Simulation summary

Within ωB97M-V//r²SCAN+rVV10, the reaction Si* + F* + Htfac(g) → Si(tfac)* + HF(g) (tfac = trifluoroacetylacetonate) at a top Si atom (originally bonded to 3 N and 1 F) on Si$_3$N$_4$(0001) (beta phase) with surface concentrations of 6.0 × 10¹⁴ F/cm² and 6.0 × 10¹⁴ NH/cm² (1.50 nm² slab cell) (remark: not checked against measurements) is found to have a reaction energy for uptake of the ligand of 0.39 eV.

A Ga atom (bonded to 4 O; 2.38 Å from the defect) at an O vacancy (charge +2; the missing O was bonded to 3 Ga; nearest metals Ga at 1.8 Å, Ga at 2.3 Å, Ga at 2.4 Å, Ga at 2.5 Å and In at 3.5 Å) in amorphous oxide of In and Ga in the atomic ratio 1:5 was studied in LAK on r²SCAN geometries (remark: such values missed their lab check; a learned potential made the glass), where its NQCC C_Q for Ga-71 equals -16.9 MHz.

An In atom (bonded to 5 O; 2.86 Å from the defect) at interstitial H (charge +1; as a hydroxyl; nearest metals In at 2.6 Å, Ga at 2.6 Å, Ga at 2.7 Å, In at 2.9 Å and In at 2.9 Å) in amorphous In-Ga oxide (In:Ga = 3:1) was studied in DFT-r2SCAN (remark: such values missed their lab check, which had only other elements; a learned potential made the glass), where its ¹¹⁵In quadrupolar coupling constant C_Q equals 149 MHz and its electric field gradient asymmetry parameter equals 0.61.

Within detailed balance with unit sticking on optB88-vdW//rev-vdW-DF2, surface-bound CH$_3$NC(CH$_3$)NCH$_2$ on aluminum-terminated NiAl(100) (remark: the same calculation in rev-vdW-DF2 missed its lab check on binding energies) is found to have a log10 of the thermal desorption rate constant k$_{des}$ in s⁻¹ at 200 °C of -25.7, a log10 of the thermal desorption rate constant k$_{des}$ in s⁻¹ at 300 °C of -17.8 and a log10 of the thermal desorption rate constant k$_{des}$ in s⁻¹ at 400 °C of -12.3.

An isolated [0001] nanowire with a diameter of 1 nm, made of Re (P6$_3$/mmc) (periodic cell of 24 atoms, current parallel to the wire, at 300 K) was studied in PBEsol on rescaled r²SCAN geometries (remark: not checked against measurements), where its conductance in the ballistic limit equals 10.1 G₀, its ballistic conductance per unit cross-sectional area equals 1.00 ×10¹⁵ S/m², its ballistic conductance per area normalized to the bulk value equals 0.652 and its (σ/τ)/(σ/τ)_bulk at equal constant τ equals 0.411.

C replacing N in a stack of amorphous HfO$_2$ and amorphous SiO$_2$ between TiN(001) electrodes, O excess 1.7 nm⁻² (in the electrode's outer plane at interface 1 (with the amorphous HfO2), at a site bonded to 5 Ti, 8.6×10¹³ per cm²) was studied in LAK (remark: one site in one model), where its Bader charge of the C atom equals -1.86 e.

a regular Si-O bond near the interface of SiO2 on GaN(1-100) (1.3 Å into the amorphous SiO2 from interface 1, total charge 0, reaction: among the atoms of Si-O + a free H atom, a step that forms O-H) was studied in DFT-HSE06 (remark: one path at one site in one model; a more direct path may be much lower; not checked against measurements), where its ΔE‡ (forward) equals 1.08 eV.

Within LAK on r²SCAN geometries, an O atom (bonded to 2 Ga and 1 Zn at 1.80 to 2.07 Å) in amorphous oxide of Ga and Zn in the atomic ratio 5:1 (sample 4, generated by quenching, no defect introduced) (remark: such values missed their lab check; a learned potential made the glass) is found to have a ¹⁷O quadrupole coupling constant (C_Q) of -3.78 MHz.

the reaction Ru(C6H6)(chd)* → Ru(C6H6)* + chd* on Ru(10-11) (chd: 1,3-cyclohexadiene) was studied in harmonic transition-state theory on rev-vdW-DF2 (remark: this method missed its lab check on barriers; an adsorbate's ring lies on the surface, and has nearly left its metal; the path may rise further; only an estimate, as no saddle converged), where its log10 of the reverse rate coefficient in s⁻¹ per surface site at 300 °C, for unit coverages of the reacting species equals -24.0.

one C atom on free-standing graphene with a divacancy rebuilt as three pentagons and three heptagons (at the saddle point for passage through the sheet) was studied in r²SCAN+rVV10 (remark: bonds of the sheet break open; changing places with one of the sheet's atoms may be far easier), where its harmonic frequency of the adsorbate's highest mode (frozen substrate) equals 1544 cm⁻¹, its ω$_{harm}$ of the guest (2nd highest mode, fixed sheet) equals 887 cm⁻¹ and its 3rd highest harmonic wavenumber of the guest with the sheet frozen equals 212 cm⁻¹.

Bi on Cd's site in zinc-blende CdS (F-43m) was studied in DD-RSH-CAM + a hydrogenic model with r²SCAN's band mass (remark: spin-orbit coupling matters here, and is left out), where its (+/0) defect level above the top of the valence band equals 2.65 eV and its (+/0) defect level below the bottom of the conduction band equals 0.03 eV.

Within r²SCAN with semicore states, an O atom (bonded to 4 In at 2.11 to 2.53 Å) in non-crystalline In–Ga–Zn oxide with [In]:[Ga]:[Zn] = 10:1:1 (sample 7, generated by quenching, no defect introduced) (remark: such values missed their lab check; a learned potential made the glass) is found to have a ¹⁷O quadrupole coupling constant (C_Q) of -1.00 MHz.

An O atom (in C4H12NO3Si; bonded to 2 O) of the adsorbed product of the step O-SiH2(NEt2)* + O3 → O-SiH(NEt2)(OOOH)* (earlier: SiH2(NEt2)2 binds at O-H and loses NEt2 as HNEt2) on α-cristobalite SiO2(101) with 4.9 single silanols per nm² (coverage 0.61 per nm²) was studied in PBEsol ΔSCF on r²SCAN+rVV10 geometries (remark: not checked against measurements; the product may have lower forms; less sure, as electrons probably drifted into a level that the hole pulls down), where its ΔBE O 1s (ref. O bonded to 2 O in gas-phase O$_3$) equals -6.26 eV.

Within r²SCAN+rVV10, Co_4 on TiN(111) where O fully occupies the sites of the next N layer and one O in three carries H (most favorable adsorption geometry found, cluster unreacted with the surface) (remark: this method missed its lab check; rests on an intact structure that is metastable against reacting with the surface; an idealized termination; the reference is hcp Co, though this method puts fcc lower) is found to have an excess energy per atom relative to the bulk metal of 2.26 eV.

one Ag atom filling a single Ni vacancy 3.3 Å beneath the Ni/Si-terminated (010) facet of NiSi (crystal axes b, a, c in order of increasing length) was studied in rev-vdW-DF2 (remark: this method missed its lab check on pure metals), where its Ag_Ni defect formation energy (μ_Ag from solid Ag, μ_Ni from ferromagnetic bulk Ni) equals 2.27 eV and its impurity segregation energy, E(this site) − E(same site type 5.0 Å deep) equals -0.04 eV.

W diffusion along the coincidence interface of Ru(0001) with Al-terminated α-Al2O3(0001) (matched at 3:1 surface cells, rotated by 30°, Al2O3 strained by -1.6% and -1.6%) was studied in DFT-r2SCAN (remark: this method missed its lab check; an idealized interface; not relaxed in its magnetic state; the cell's two interfaces act on each other across the thin layer), where its E$_m$ of the W–vacancy complex on Ru sites, ∥ [2$\bar{1}$$\bar{1}$0] equals 2.36 eV and its E$_m$ of the W–vacancy complex on Ru sites, ∥ [01$\bar{1}$0] equals 2.36 eV.

Within r²SCAN+rVV10//rev-vdW-DF2, adsorbed HCHO on Me-amd-precovered (2.5 nm⁻²) Rh(111) (1.57 nm² cell, Me-amd: N,N'-dimethylacetamidinate) (remark: the same calculation in rev-vdW-DF2 missed its lab check on clean surfaces; the slab's lower magnetic state isn't used) is found to have an energy of adsorption (negative = exothermic) of -1.48 eV.

Within DFT-r2SCAN, the $\mathrm{Nb_{i}}$ defect in TiB$_2$ (P6/mmm) (remark: not checked against measurements; may not be converged with the cell's size; it pushes an atom of Ti off its site) is found to have a Nb defect formation energy (reference: elemental bulk Nb) of 11.65 eV.

Within DFT-r2SCAN, Cu$_3$Pt (100) (Pm$\bar{3}$m) (L12 structure, relaxed 1×1 slab of 18.4 Å, cleaved between planes 1.84 Å apart, terminated by Cu and Pt on one side and by Cu on the other, the Cu atom 1.78 Å below the surface atom on the Cu side) is found to have an outward displacement from the ideal bulk position of 0.01 Å, an in-plane displacement from the bulk position of 0.00 Å, a Bader charge of 0.24 e and a shortest Cu-Cu interatomic distance of 2.562 Å.

Within PBEsol on HSE06 geometries, the ($\mathrm{C_{O}}$–$\mathrm{Mg_{Zr}}$) defect complex in m-ZrO$_2$ (charge 0, spin 1, on the O site with 3 Zr at a mean 2.09 Å, about C1 symmetry, nucleus: Zr with 6 O at 2.04 to 2.32 Å and 1 C at 2.52 Å, 2.52 Å from the atom with the most spin) (remark: the sign means little, as η is near 1) is found to have an e²qQ/h (⁹¹Zr) of -43.8 MHz.

Within PBEsol on HSE06 geometries, W on Ga's site in zinc-blende GaP (F-43m) (charge +1, spin 1, about Td symmetry, nucleus: W with 4 P at 2.36 Å, part of the defect and with the most spin) is found to have a spin density integrated over the atom's Voronoi cell of 1.260 electrons.

Within HSE06 on r²SCAN geometries, a Ga atom (bonded to 4 O; 3.72 Å from the defect) at an O vacancy holding one H (charge +1; as H on metal; the missing O was bonded to 1 In, 1 Ga and 1 Zn; nearest metals Ga at 1.9 Å, In at 2.2 Å, Zn at 2.2 Å, Ga at 3.4 Å and Ga at 3.6 Å) in amorphous In-Ga-Zn oxide (In:Ga:Zn = 1:4:1) (remark: such values missed their lab check; a learned potential made the glass) is found to have a NQCC C_Q for Ga-71 of 12.7 MHz.

Within HISS, Al on Ga's site next to a vacancy of Zn in InGaZnO4 (P2/m) (with its cations ordered, net spin 1 μB at charge +1 and 0 μB at charge 0) (remark: one charge is never the lowest (negative U); from an extrapolated curve; such barriers missed their lab check, and real ones can be far lower) is found to have a hole capture barrier E$_b$ (classical, CCD, initial charge state q = 0) of 0.02 eV.

Ag on Zn's site next to N on O's site in wurtzite ZnO (P63mc) (charge +1, spin 1/2, about Cs symmetry, nucleus: Zn with 4 O at 1.92 to 2.10 Å, 2.83 Å from the atom with the most spin, mean of 2 alike) was studied in PBEsol on HSE06 geometries (remark: this charge is never the stable one; the ground state is unsure), where its eQV_zz/h (⁶⁷Zn) equals 37.6 MHz and its spin density integrated over the atom's Voronoi cell equals 0.019 electrons.

Within DFT-r2SCAN, Sn migration by the vacancy mechanism in IrO2 (P42/mnm) (on Ir's site, paired with a vacancy of Ir, rich limits set by the pure elements or spontaneous vacancies, ignoring other compounds) (remark: this method missed its lab check; a structure wasn't relaxed in its final electronic state; diffusion in real samples may be far faster) is found to have an E$_a$ for diffusion, equilibrium c$_v$, Ir-rich of 8.80 eV and an E$_a$ for diffusion, equilibrium c$_v$, O-rich of 5.95 eV.

An ordered alloy formed by replacing 1 out of every 16 Ge atoms with C in Ge (Fd$\bar{3}$m) (neutral Ge$_{15}$C supercell, space group F$\bar{4}$3m, uniaxial tension along [111], all other stress components relaxed) was studied in DFT-PBEsol, where its true stress in tension at 12.5% strain equals 10.9 GPa, its true stress in tension at 13.8% strain equals 10.8 GPa, its true stress in tension at 15% strain equals 11.0 GPa, its true stress in tension at 17.5% strain equals 11.0 GPa, its true stress in tension at 20% strain equals 11.0 GPa and its true stress in tension at 21.2% strain equals 10.9 GPa.

Within rev-vdW-DF2, single Zr atom on freestanding monolayer 1H-TaS$_2$ with an O_S substitutional defect in the upper face (adsorbed from above) is found to have a Bader charge of Zr of 1.64 e, a Hirshfeld moment on Zr of 0.00 μ_B, a total magnetic moment of 0.0 μ_B, a shortest zirconium–oxygen distance of 1.99 Å, a shortest zirconium–sulfur distance of 2.39 Å and a shortest zirconium–tantalum distance of 2.92 Å.

gaseous NiH (name: nickel monohydride) was studied in B2GP-PLYP-D3(BJ)//ωB97X-D3(BJ) (remark: not checked against measurements; spin-contaminated; this method's vertical and adiabatic electronic energies are in an impossible order, so at least one is poor), where its vertical EA equals 0.49 eV.

A Ga atom (bonded to 4 O at 1.82 to 1.87 Å) (the 2nd highest in coupling of 3 such) in amorphous In-Ga-Zn oxide (In:Ga:Zn = 4:1:1) (defect-free, quenched sample 5) was studied in r²SCAN with semicore states (remark: such values missed their lab check; a learned potential made the glass), where its NQCC C_Q for Ga-71 equals 7.3 MHz.

a shorted capacitor of polar (Pca21) ZrO2 (001) between W(110) electrodes (8 cation planes thick, bcc W strained to fit the film, abrupt single-domain model, polarization counted from cubic fluorite, with 1/2 O removed and 1/2 N added for each outermost cation at its top interface, polarized toward the top interface, planes counted from the interface that the polarization points away from) was studied in r²SCAN+rVV10 (remark: not checked against measurements), where its PDOS of cation plane 7 at the Fermi level equals 0.0083 per eV per cation and its PDOS of cation plane 8 at the Fermi level equals 0.14 per eV per cation.

Within r²SCAN ΔSCF on r²SCAN+rVV10 geometries, a C atom (bonded to 3 H and F) of intact adsorbed CH3F on a-HfO$_2$ functionalized with OH at 6.7 groups/nm² (at a coverage of 0.84/nm²) (remark: not checked against measurements; one small patch, and a learned potential made the glass; less sure, as electrons probably drifted into a level that the hole pulls down) is found to have a C 1s core-level shift with respect to gaseous CH$_3$F (its C bound to 3 H and F) of -1.13 eV and a relaxation part of the C 1s core-level binding-energy shift relative to C with 3 H and F neighbors in isolated gas-phase CH$_3$F of -1.66 eV.

Within PBEsol + non-self-consistent spin-orbit coupling on rescaled r²SCAN geometries, a free-standing (0001) slab, 2.06 nm thick, of Pd$_2$Al$_3$ (P$\bar{3}$m1) (20-atomic-layer slab, both surfaces Al-terminated, unrelaxed spacing of 1.02 Å to the subsurface Pd layer, T = 300 K, transport along [1$\bar{1}$00]) (remark: not checked against measurements) is found to have a ballistic conductance per unit width of 14.0 G₀/nm, a ballistic conductance per unit cross-sectional area of 0.526 ×10¹⁵ S/m², a ballistic conductance per area normalized to the bulk value of 0.929 and a (σ/τ)/(σ/τ)_bulk at equal constant τ of 0.968.